Simulation summary

r2SCAN predicts that GeSnY$_2$Zn (Pmmn, No. 59) has a ΔH$_f$ of -0.74 eV per atom. r2SCAN gives GeHoLi (P-62m, No. 189) a shear modulus μ of 53.5 GPa, an E of 126 GPa, a Poisson ratio of 0.18, a volumetric mass density of 6.78 g cm⁻³, a bulk modulus (K) of 65.1 GPa and a universal anisotropy of 0.23.